First-principles data

According to PBE+U, GdW2BSi in Cmcm has a volume per atom of 17.2 Å³/atom.
According to PET-OMat-S (machine-learned potential), PdCrO2 in C2/m (+2% biaxial strain in (001), no Poisson relaxation) (remark: doubtful) has a total energy per atom referenced to zero strain of 8.715 meV per atom and an average in-plane normal stress (+ tensile, − compressive) of 5.797 GPa.
At the PET-OMAD-S (machine-learned potential) level, In2AlAs3 in I-4m2 shows an elastic tensor component C44 of 36.64 GPa, a Poisson's ratio (Voigt–Reuss–Hill average) of 0.294, a Vickers hardness (empirical model) of 4.141 GPa, a polycrystalline P-wave velocity of 4.313 km/s, a transverse wave speed cT in a polycrystalline solid of 2.328 km/s and a Debye temperature derived from elastic moduli of 260.1 K.
According to DFT (PBEsol), hexagonal La2O2S in P-3m1 (+2.4% uniaxial strain along [0001], other dimensions held) (remark: doubtful) has a conduction-band effective mass of 0.94 m0.
According to DFT (PBE), LuYO3 in P3m1 ([11-20] axis strained uniaxially by -1%) has a calculated energy band gap of 4.30 eV.
According to RPBE, Ta2RuFe in P4/mmm (remark: doubtful: it includes the strain energy of another functional's geometry) has an enthalpy of formation of -0.22 eV per atom.
At the DFT (PBEsol) level, Nb4CN3 in Cmmm shows a volume per atom of 10.6 Å³/atom.
At the DFT (PBE) level, PtNiGeSi in Pmn21 (+2.4% biaxial strain in the (100) plane) shows a lattice parameter along the a axis of 3.462 Å, a cell parameter along the b axis of 5.643 Å, a c-axis lattice parameter of 6.118 Å, a density ρ of 9.851 g cm⁻³, a mean NN distance of 2.408 Å and a shortest Ni–X distance (X in the first shell) of 2.449 Å.